Simulation summary

AlGa2La8 (Immm, No. 71) by DFT-r2SCAN -> density of electronic states at ε_F 1.06 per eV per atom
B2Fe5Zn2 (Cmce, No. 64) by DFT-r2SCAN -> density of electronic states at ε_F 0.47 per eV per atom
CoGa8Rh2 (C2/m, No. 12) by DFT-r2SCAN -> density of electronic states at ε_F 0.35 per eV per atom
Y3Cu4Au2 (C2/m) by DFT-r2SCAN -> density of electronic states at ε_F 0.54 per eV per atom
CuNaO4Pt (C2/m, No. 12) by r²SCAN+U -> density of electronic states at ε_F 0.23 per eV per atom
Ag2AuPt (C2/m, No. 12) by DFT-r2SCAN -> density of electronic states at ε_F 0.34 per eV per atom
AgCa2Ga3 (Fmmm, No. 69) by DFT-r2SCAN -> density of electronic states at ε_F 0.41 per eV per atom
CMgNi2Rh (P4/mmm, No. 123) by DFT-r2SCAN -> density of electronic states at ε_F 0.58 per eV per atom
BaCa3Al8 (R3m) by DFT-r2SCAN -> density of electronic states at ε_F 0.48 per eV per atom
Ca2NPdRu (P4/mmm, No. 123) by DFT-r2SCAN -> density of electronic states at ε_F 0.41 per eV per atom
La4Rh2Ag5 (P2/m) by DFT-r2SCAN -> density of electronic states at ε_F 0.47 per eV per atom
Nb2WZn (P4/mmm, No. 123) by DFT-r2SCAN -> density of electronic states at ε_F 0.33 per eV per atom